Task: estimate the DFT-PBEsol result for CaY6ThC10 in Pm, no. 6.
Answer: magnetic moment per atom 0.00 μB per atom

Q: What does r2SCAN+rVV10 give for BaLaSb in I4/mmm, no. 139 (remark: the magnetic order is undecided)?
A: The magnetic moment per atom is 0.26 μB per atom.